Simulation summary

| Compound | Space group | System | experiment | Theory | Remark | Calculated band gap [eV] |
|---|---|---|---|---|---|---|
| ThBa2Li2S5 | C2/m | - | - | HSE06 | - | 2.76 |
| GaAu5Sc6 (010) | Cmmm | film thickness 7.1 Å | - | HSE06 | - | 0.00 |
| NiCoRu6Mo4 | Cm | - | - | r2SCAN | - | 0.00 |
| Ti3C2N | Immm | (010) surface, 10.6 Å film | - | PBEsol | - | 0.00 |
| Ni2CoIrSc4 | R-3m | - | - | GAM | - | 0.00 |
| Mg2AgInS4 | Cm | (010) surface, 4.1 Å film | - | HSEsol | - | 3.13 |
| Al2InBAs4 (11-20) | R3m | film thickness 5.9 Å | - | HSE12 | - | 0.71 |
| Pd8Si2S (110) | C2/m | film thickness 7.6 Å | - | HSE06 | - | 0.00 |
| Ti3HfSr4O11 | Pm | - | - | HSE06 | doubtful | 0.22 |
| ordered CaSe0.8Te0.2 | I4/m | - | - | HSE12+SOC | - | 2.92 |
| In6PSb5 (100) | C2 | film thickness 20.4 Å | - | LDA | - | 0.22 |
| CaIr2GaSi | P4/nmm | (100) surface, 6.2 Å film | - | PBEsol | - | 0.00 |
| ordered HfS1.5Se0.5 | Pm | - | - | optB88-vdW | - | 0.92 |
| NiK2Cs2O4 | Cm | - | - | HSE06 | - | 1.51 |
| LaVO3 | Pnma | (100) surface, 8.2 Å film | bulk LaVO3 (perovskite, Pnma): optical gap = 1.0 eV (approximate value) | HSE06 | not the ground state; doubtful | 2.04 |
| ordered Cs1.5Rb1.5Bi | - | slab cut parallel to the (11-20) plane, ca. 10 Å thick, outermost cesium exchanged for sodium | - | r2SCAN | doubtful: so small a gap may close between the k-points | 0.06 |
| AgCl (100) | P42/mnm | film thickness 7.1 Å | bulk AgCl (phase not stated): band gap = 3.2 eV (50 K) | LDA | - | 1.37 |
| Cu3RuY4 | - | slab cut parallel to the (110) plane, ca. 7 Å thick, outermost copper exchanged for nickel | - | HSE06 | - | 0.00 |
| AlCoCl6 | C2 | free-standing 2D crystal, 1-layer-thick film | - | evGW0@r2SCAN | - | 5.70 |
| ScLuY2S6 | C2/m | - | - | LDA | - | 0.32 |
| Bi2PdRhBa | P21/m | - | - | PBEsol | - | 0.00 |
| NiCs2Br5 (100) | I4mm | film thickness 15.0 Å | - | HSE06 | - | 1.02 |
| IrY2LaO7 | Cmcm | - | - | r2SCAN-L | - | 0.00 |
| Zn2AgSc (110) | F-43m | film thickness 4.5 Å | - | r2SCAN+SOC | - | 0.00 |